Calculated properties

[a tunnelling model on r2SCAN (VASP, relaxed, force limit: 0.01)] Sb impurity occupying Si site 5 in layer 1 of an amorphous Ti₀.₅₀Si₀.₅₀ contact to Si (1 Ti and 4 Si neighbors, wide sample 6): common logarithm of the specific contact resistance ρc in Ω·cm² = -9.22
[a tunnelling model on HSE06 with spin–orbit coupling] Se for Si in plane 4 (site 1, with 1 Ge and 3 Si as neighbours) at a contact of amorphous Ti0.33(Si,Ge)0.67 on Si0.5Ge0.5, sample 4: common logarithm of the specific contact resistance ρc in Ω·cm² = -9.39
[a tunnelling model on r2SCAN (VASP, relaxed)] a-Zr₀.₅₀Si₀.₅₀/Si (contact sample 3, dopant: P_Si, plane 1, site 1, NN: 4 Si): common logarithm of the specific contact resistance ρc in Ω·cm² = -9.38
[a tunnelling model on HSE06 with spin–orbit coupling (our DFT code)] In for Si in the film (site 10, with 4 Ti and 3 Si as neighbours) at a contact of amorphous Ti0.50Si0.50 on Si, wide sample 10: common logarithm of the specific contact resistance ρc in Ω·cm² = -8.48
[a tunnelling model on r2SCAN (VASP, relaxed)] Si/amorphous Ti₀.₅₀Si₀.₅₀ interface (sample 9) with B in place of Si at site 1 of layer 2 (neighboring atoms: 2 Ti and 4 Si): common logarithm of the specific contact resistance ρc in Ω·cm² = -8.64
[a tunnelling model on r2SCAN (VASP, relaxed)] a-Ti₀.₃₃Si₀.₆₇/Si (contact sample 2, dopant: Ga_Si, plane 3, site 1, NN: 4 Si): common logarithm of the specific contact resistance ρc in Ω·cm² = -9.33
[a tunnelling model on r2SCAN (VASP, relaxed)] wide sample 2 of the contact of amorphous Ti₀.₅₀Si₀.₅₀ on silicon with Si replaced by As at plane 4, site 1 (4 Si neighbours): common logarithm of the specific contact resistance ρc in Ω·cm² = -9.44
[a tunnelling model on r2SCAN (our DFT code, on VASP's structure)] C_Ge in the film at the a-Ti₀.₅₀(Si,Ge)0.50/Si₀.₅Ge₀.₅ interface (wide sample 6, site 24, coordinated by 7 Ti): common logarithm of the specific contact resistance ρc in Ω·cm² = -8.91
[a tunnelling model on r2SCAN (VASP, relaxed)] Ga_i in the a-Ti₀.₅₀(Si,Ge)0.50 layer of a contact to Si₀.₅Ge₀.₅ (site 3, coordination 2 Ge + 2 Si, sample #11): common logarithm of the specific contact resistance ρc in Ω·cm² = -9.12
[a tunnelling model on HSE06 with spin–orbit coupling] Al_Si defect at film site 5 of Si/a-Ti₀.₆₂Si₀.₃₈ interface sample 1 (coordination environment: 6 Ti, 2 Si): common logarithm of the specific contact resistance ρc in Ω·cm² = -8.56
[a tunnelling model on HSE06 with spin–orbit coupling] B in place of Ge in the film of an a-Ti₀.₅₀(Si,Ge)0.50-on-Si₀.₅Ge₀.₅ contact (site 5 of wide sample 9, coordination 2 Ti + 2 Ge + 2 Si): common logarithm of the specific contact resistance ρc in Ω·cm² = -8.95
[a tunnelling model on r2SCAN (VASP, unrelaxed)] a-Ti₀.₅₀Si₀.₅₀/Si (contact sample 14, dopant: S_Si, plane 2, site 1, NN: 4 Si): common logarithm of the specific contact resistance ρc in Ω·cm² = -9.44
[a tunnelling model on r2SCAN (VASP, relaxed, spin orbit: False)] Sb for Ge in the film (site 9, with 4 Ti, 1 Ge and 1 Si as neighbours) at a contact of amorphous Ti0.50(Si,Ge)0.50 on Si0.5Ge0.5, wide sample 6: common logarithm of the specific contact resistance ρc in Ω·cm² = -8.81
[a tunnelling model on r2SCAN (VASP, relaxed)] a-Ti₀.₅₀Si₀.₅₀/Si (contact sample 10, dopant: P_Si, plane 3, site 2, NN: 4 Si): common logarithm of the specific contact resistance ρc in Ω·cm² = -9.52
[a tunnelling model on r2SCAN (VASP, relaxed)] a-Ni₀.₅₀Si₀.₅₀/Si (contact sample 1, dopant: B_Si, plane 3, site 1, NN: 4 Si): common logarithm of the specific contact resistance ρc in Ω·cm² = -9.32
[a tunnelling model on HSE06 (our DFT code, unrelaxed)] substitutional phosphorus impurity at the a-Ti₀.₃₃(Si,Ge)0.67-on-Si₀.₅Ge₀.₅ contact (sample 2, atomic plane 5, Si site 1, first shell of 2 Ge and 2 Si): common logarithm of the specific contact resistance ρc in Ω·cm² = -9.38
[a tunnelling model on r2SCAN (our DFT code, unrelaxed)] substitutional arsenic impurity at the a-Ti₀.₅₀(Si,Ge)0.50-on-Si₀.₅Ge₀.₅ contact (sample 12, atomic plane 1, Si site 1, first shell of 2 Ge and 2 Si): common logarithm of the specific contact resistance ρc in Ω·cm² = -9.31
[a tunnelling model on HSE06 with spin–orbit coupling] substitutional sulfur impurity at the a-Ti₀.₅₀(Si,Ge)0.50-on-Si₀.₅Ge₀.₅ contact (sample 11, atomic plane 1, Si site 1, first shell of 2 Ge and 2 Si): common logarithm of the specific contact resistance ρc in Ω·cm² = -8.63
[a tunnelling model on r2SCAN (VASP, relaxed, k points: 4)] a-Co₀.₅₀Si₀.₅₀/Si (contact sample 3, dopant: P_Si, plane 3, site 1, NN: 4 Si): common logarithm of the specific contact resistance ρc in Ω·cm² = -9.41
[a tunnelling model on r2SCAN (VASP, relaxed)] a-Pt₀.₅₀Si₀.₅₀/Si (contact sample 1, dopant: Sb_Si, plane 4, site 1, NN: 4 Si): common logarithm of the specific contact resistance ρc in Ω·cm² = -9.48
[a tunnelling model on r2SCAN (VASP, relaxed)] a-Ni₀.₅₀Ge₀.₅₀/Ge (contact sample 3, dopant: P_Ge, plane 3, site 1, NN: 4 Ge): common logarithm of the specific contact resistance ρc in Ω·cm² = -9.59
[a tunnelling model on HSE06 with spin–orbit coupling] Sn for Si in the film (site 2, with 5 Ti and 2 Si as neighbours) at a contact of amorphous Ti0.50Si0.50 on Si, sample 4: common logarithm of the specific contact resistance ρc in Ω·cm² = -9.32
[a tunnelling model on HSE06 with spin–orbit coupling] a-Co₀.₅₀Si₀.₅₀/Si (contact sample 3, dopant: B_Si, plane 4, site 1, NN: 4 Si): common logarithm of the specific contact resistance ρc in Ω·cm² = -9.40